{"formula": "Ag2LiAsTeSe3", "sg": "P1, no. 1", "xc": "DFT (LDA)", "remark": "doubtful: it includes the strain energy of another functional's geometry", "ΔH_mix relative to Ag2LiAsSe4 (I-4) and Ag2LiAsTe4 (I-4) [meV atom⁻¹]": -4.069}